Simulation summary

Task: estimate the optB88-vdW result for CdMgPt4 (space group P-6) (remark: doubtful: it includes the strain energy of another functional's geometry).
Answer: E_f -0.4 eV atom⁻¹

Q: What does LDA (VWN) give for trigonal ScYN₂ (space group P3m1) (constrained to the ScInN₂ lattice)?
A: The CBM effective mass is 0.61 m_0.